Computed values

SevenNet-l3i5 (machine-learned potential) run on trigonal CdMg2Bi2 (P-3m1, No. 164) (remark: without LO-TO splitting) finished: top zone-centre optical mode = 184 cm^-1
PET-OMat-S (machine-learned potential) run on wurtzite AlSb (P63mc, No. 186) finished: formation energy = -0.1 eV/atom; vs lab value: AlSb (zincblende, F-43m): formation enthalpy = -50.2 kJ/mol (300 K)
MS2 run on hexagonal CuTe (P63/mmc, No. 194) (remark: doubtful: it includes the strain energy of another functional's geometry) finished: total energy with respect to the Pmmn structure = 58.81 meV per atom
GGA-PBEsol run on tetragonal MgGaAlSe4 (I-4, No. 82), under 2 GPa pressure finished: electron effective mass = 0.21 m0
GGA-PBE run on 2H-AlN (remark: doubtful: it includes the strain energy of another functional's geometry) finished: relative energy vs. the sphalerite-type polymorph = -21.45 meV per atom
PET-MAD-S 1.6 (machine-learned potential) run on trigonal MgZnAsCl (P3m1, No. 156), under 1.5 GPa pressure finished: atomic volume = 23 A^3/atom
PBE+D3(BJ) run on tetragonal Zn2Cd3Sn3O8 (P4mm, No. 99), under 2 GPa pressure finished: electronic DOS in a window of about ±0.4 eV centered on the Fermi energy = 0.221 states/eV per atom
GGA-PBEsol run on orthorhombic Zr4HfO10 (Immm, No. 71) finished: formation energy = -3.5 eV/atom